Formula  Symmetry  Case  Functional  Remark  Result
gas-phase dissociative electron attachment e⁻ + ZrCl4(PMe3) → ZrCl4⁻ + PMe3  -  -  r²SCAN-D4//ωB97X-D3(BJ)  not checked against measurements  thermodynamic threshold energy at 0 K -0.51 eV
nitrogen vacancy near the Si₂N₂O/Si(001) interface  -  z = 2.6 Å into a-Si₂N₂O (z = 0 at interface 2), bonding neighbors: 3 Si  HISS  one site in one model; one charge is only metastable; the defect moves or rebonds away from this site; a lower state of another sort isn't counted; the same calculation in HSE06 missed its lab check  (0/-1) charge transition level above the Si VBM 1.83 eV
bare Ru(0001)  -  surface Ru atom (bonded to H and 9 Ru, and to P of the adsorbate; 0.1 Å above the adsorbate-free surface's top heavy atom; one of 3 alike) beside reacted PH3 (split into P (on Ru) and 3 × H (on Ru)), coverage 0.99 per nm²  PBEsol ΔSCF on r²SCAN+rVV10 geometries  its lab check passed, but had no case like this; other products may be lower  Ru 3d5/2 BE (vs. EF, one-point calibration to experiment) 279.74 eV; Ru 3d5/2 CLS relative to the substrate component -0.25 eV
bare cobalt(0001) versus amorphous SiO₂, OH coverage 4.1 nm⁻²  -  initial uptake of bis(cyclopentadienyl)cobalt after the inhibitor aniline (100 Pa; a full layer wherever it stays), precursor partial pressure 10 Pa  transition-state theory on optB88-vdW//r²SCAN+rVV10 (no better than guessing on published processes)  r2SCAN+rVV10 missed its lab check on sticking probabilities; first steps on ideal surfaces, not a film's selectivity; one patch of a glass that a learned potential made; the limits are for a further step that takes 1 s or no time; the slab has a lower form; this approach missed its lab check on selectivity; uptake on Co(0001) may be too high  lower limit of log_10[R_uptake(Co(0001))/R_uptake(SiO₂)] at 150 °C 3.1; upper limit of log10(R_Co(0001)/R_SiO₂) for uptake at 150 °C 7.1
cubic TiN  Fm-3m  step edge parallel to [010] between (100) terraces, unreconstructed monatomic step, vicinal (501) surface, terrace width 10.5 Å, averaged over Ti atoms with coordination number 5 (cutoff 2.53 Å)  GGA-PBEsol  -  outward displacement from the bulk position normal to the vicinal surface -0.15 Å; mean bond strain with respect to the bulk crystal -1.8 %; centre of gravity of the occupied d states referenced to the Fermi energy -3.59 eV
GaI₃ adsorbed on hydroxylated α-Al₂O₃(0001) with 15.3 × 10¹⁴ bridging OH per cm²  -  coverage 0.73 × 10¹⁴ cm⁻², molecular state  r²SCAN+rVV10  not checked against measurements; counts from the monomer, though the vapour can be largely dimers  adsorption energy, defined as E(adsorbate/surface) − E(surface) − E(free adsorbate) -1.78 eV
reaction of HfI₄ with N₂H₄ to form Hf(NH₂NH)I₃ and HI in the gas phase  -  -  transition-state theory with Eckart tunneling on CCSD(T)//ωB97X-D3(BJ)  the same calculation in ωB97M-V missed its lab check on rates; its basis overbinds saddles with such heavy atoms, so the barrier is probably too low  base-10 logarithm of the limiting high-pressure rate constant k∞ in cm³ molecule⁻¹ s⁻¹ at 100 °C -13.0; base-10 logarithm of the limiting high-pressure rate constant k∞ in cm³ molecule⁻¹ s⁻¹ at 200 °C -13.1; base-10 logarithm of the limiting high-pressure rate constant k∞ in cm³ molecule⁻¹ s⁻¹ at 300 °C -13.2; base-10 logarithm of the limiting high-pressure rate constant k∞ in cm³ molecule⁻¹ s⁻¹ at 400 °C -13.2
amorphous In-Ga-Zn oxide (In:Ga:Zn = 1:3:2)  -  O atom (bonded to 2 In and 1 Ga; 3.82 Å from the defect) at interstitial H (charge -1; as a hydroxyl; nearest metals Ga at 2.4 Å, Zn at 2.6 Å, In at 3.0 Å, Ga at 3.1 Å and Zn at 3.3 Å)  r²SCAN  such values missed their lab check; a learned potential made the glass; metals trap two of the electrons, and in HSE06 such forms are almost never as stable as charge +1; includes a lasting rearrangement of the glass  ¹⁷O NMR quadrupolar coupling parameter C_Q 5.65 MHz; quadrupolar asymmetry parameter ηQ 0.05
amorphous InGaZnO₄  -  Ga atom (bonded to 4 O; 2.30 Å from the defect) at an O vacancy holding two H (charge +2; as one H on metal and a hydroxyl; the missing O was bonded to 3 In; nearest metals In at 2.0 Å, In at 2.1 Å, In at 2.3 Å, Zn at 3.1 Å and In at 3.2 Å)  r²SCAN  not checked against measurements; a learned potential made the glass; without the cell's charged background, about 0.2 eV higher per unit of positive charge; with the core hole its sign may differ  Ga 1s binding energy shift in the initial-state approximation, relative to the Ga mean in the pristine film 0.20 eV; initial-state Ga 1s core-level shift (CLS) from the same atom's binding energy in the pristine structure 0.32 eV
elementary step MoO₂Br₂* → MoOBr₂* + O* on H-covered Mo(110) with 5.3 preadsorbed H atoms per nm²  -  surface cell area 1.12 nm²  harmonic transition-state theory on rev-vdW-DF2  this method missed its lab check on clean surfaces' barriers; it may split as it lands; the barrier may be too high, as the path starts above the reactants' lowest state; may be too fast, as any rise to the separated fragments isn't counted  log10 kf(200 °C) in s⁻¹ 6.2; log10 kf(300 °C) in s⁻¹ 7.4; log10 kf(400 °C) in s⁻¹ 8.2
vacuum-separated HfO₂ (101) slab containing 8 cation planes and constructed from the non-centrosymmetric orthorhombic structure (space group Pca2_1)  -  polar axis along c, 3 O replaced by NH on each surface per 36 Å² cell  r²SCAN+rVV10  not checked against measurements; it may have no barrier to the lower form; only metastable  vertical distance from cation layer 1 to cation layer 2, counted from the surface with positive bound charge 1.511 Å; vertical distance from cation layer 2 to cation layer 3, counted from the surface with positive bound charge 1.895 Å; vertical distance from cation layer 3 to cation layer 4, counted from the surface with positive bound charge 1.907 Å; vertical distance from cation layer 4 to cation layer 5, counted from the surface with positive bound charge 1.842 Å; vertical distance from cation layer 5 to cation layer 6, counted from the surface with positive bound charge 1.852 Å; vertical distance from cation layer 6 to cation layer 7, counted from the surface with positive bound charge 1.933 Å
extra indium atom in amorphous hydrogenated silicon carbide (a-SiC:H) with H content of 42%  -  charge state 0, averaged over the lowest-energy site in each cell  PBEsol on r²SCAN geometries  not checked against measurements; the glass is a bond-switching model  heat of solution relative to bulk In 2.03 eV; E_sol vs. isolated In atom -0.69 eV